Simulation summary

formula; system; theory; remark; result
hexafluorobutadiene adsorbed on α-cristobalite SiO2(101) with 4.9 Si-CH3 per nm²; coverage 0.61 × 10¹⁴ cm⁻², molecular state; HSE06-D3//r2SCAN+rVV10; "not checked against measurements; at best metastable, as a reacted form is lower in r2SCAN+rVV10"; adsorption energy E_ads (negative = exothermic) -0.28 eV
Ta(NtBu)(NEt2)3 adsorbed on Ru(0001), with a full layer of H in fcc hollows; coverage 0.63 per nm², intact; vdW-DF2; "not checked against measurements; at best metastable, as a reacted form is lower in r2SCAN+rVV10"; adsorption energy E_ads (negative = exothermic) -0.97 eV
atomic Cl adsorbed on bare amorphous HfO2; coverage 0.84 per nm²; rev-vdW-DF2//r2SCAN+rVV10; "not checked against measurements; one small patch, and a learned potential made the glass"; "adsorption energy E_ads (negative = exothermic) -1.74 eV; E_ads (vs. ½ Cl2) -0.32 eV"
H2S on the 2×1 Si(100) surface, each dimer half OH- and half H-terminated, with the OH ends all on one side of the row; coverage 0.85 × 10¹⁴ cm⁻², molecular state; HSE06-D3//r2SCAN+rVV10; not checked against measurements; adsorption energy E_ads (negative = exothermic) -0.47 eV